Computed values

Crystal  System  Theory  Remark  ⟨d⟩ of the stretching bonds [Å]
SiO2(101) (α-cristobalite, 4.9 single silanols/nm²)  band of the antisymmetric C-H stretch of CH3 bonded to N (the lower in wavenumber of 2 such; 2 modes per cell) at the reacting site before the step O-Hf(C5H5)(NMe2)(OH)* + H2O → O-Hf(C5H5)(OH)2* + HNMe2 (earlier: HfCp(NMe2)3 binds at O-H and loses NMe2 as HNMe2, then H2O replaces the grafted group's NMe2 with OH, releasing HNMe2), 1.6 nm² cell  PBEsol  -  1.111
bare Ru(0001) surface  band of the Ru-C stretch of CH bonded to two C and Ru (mixed with the skeletal bend at CH bonded to two C and Ru; the lower in wavenumber of 2 such; 2 modes per cell) at the reacting site after the step RuCp2 → Ru(C5H5)* + C5H5*, 1.0 nm² cell  PBEsol  the product may have lower forms  2.250